First-principles data

## Si(100)-(2×1), with one H on each dimer atom, band of the scissor of CH2 bonded to C and Si (one mode per cell) at the reacting site after the step Si-H* + Si(nPr)Cl3 → Si-Si(nPr)Cl2* + HCl, 1.2 nm² cell
GGA-PBEsol results
remark: the product may have lower forms
wave number (harmonic): 1358 cm^-1

## SiO2 (amorphous, surface OH: 4.1 nm⁻²), band of the bend of OH bonded to Si (mixed with the Si-O stretch of OH bonded to Si; one mode per cell) at the reacting site after the step O-H* + SiHCl3 → O-SiHCl2* + HCl, 1.5 nm² cell
GGA-PBEsol results
remark: such values missed their lab check in r2SCAN+rVV10; one small patch, and a learned potential made the glass; the product may have lower forms
wave number (harmonic): 892 cm^-1